Calculated properties

formula; symmetry; system; theory; remark; result
ordered Cd0.5Zn0.5Te; R3m; In at the Zn position (In(Zn)), sublattice concentration 1/7; r2SCAN+D4; doubtful; "net spin moment of the cell 0.500 μB; largest spin moment on one atom 0.118 μB"
Hg5S2Se2Te; I-4m2; (100) surface, 4.3 Å film; HSE06 hybrid DFT; -; calculated smallest direct gap 1.592 eV
La6ZnIn5; Cmmm; -; PET-OMat-S (machine-learned potential); -; bulk modulus 45 GPa
Sr4RhAg2; C2/m; (110) surface, 8.8 Å film; r2SCAN meta-GGA; -; "mean distance to the nearest neighbour 2.934 Å; distance between the film's outermost nuclei 7.677 Å; shortest distance between two atoms 2.834 Å"
MoO3-II; P21/m; Zr at the Mo position (Zr(Mo)), sublattice concentration 1/8; r2SCAN+rVV10; -; "lattice constant a 3.895 Å; lattice constant b 3.716 Å; lattice constant c 7.071 Å; mean distance from the doped site to its 4 nearest neighbours 2.037 Å; change in volume per atom 0.813 %"
BiF3; Pnma; neutral vacant F site (Vac(F)) (3-fold site), periodic cell with 32 atoms; HSE06 hybrid DFT; -; "calculated widest gap near the Fermi level 3.086 eV; calculated gap between filled and empty levels 1.429 eV; net spin moment of the cell 1 μB; largest spin moment on one atom 0.177 μB"
L10 TaIr; -; neutral Ta-on-Ir antisite defect (Ta(Ir)), periodic cell with 32 atoms; r2SCAN meta-GGA; -; "mean outward shift of the defect site's first shell of neighbours 0.070 Å; largest shift of a host atom 0.245 Å"
Zr2Ti2C3(001); C2/m; 5.3 Å thick; r2SCAN+rVV10; -; density of states within about 0.2 eV of the Fermi level 0.871 states/eV per atom
YNi6Ge6; P6/mmm; -; HSE06 hybrid DFT; doubtful: it includes the strain energy of another functional's geometry; formation energy -0.42 eV/atom
Hf3Te2; I4/mmm; K substituting for Hf (13-fold site), 1 in 15; DFT-LDA; doubtful: it includes the strain energy of another functional's geometry; substitution energy 2.45 eV
TiAu9(010); C2/m; 4.0 Å thick; DFT (PBEsol); -; work function 4.96 eV
VPt7Ge2; I4/mmm; Hf at the vanadium position (Hf(V)), sublattice concentration 1/5; DFT (PBEsol); -; "density of states within about 0.4 eV of the Fermi level 0.544 states/eV per atom; spin polarisation near the Fermi level 22.31 %; net spin moment of the cell 4.559 μB; largest spin moment on one atom 1.014 μB"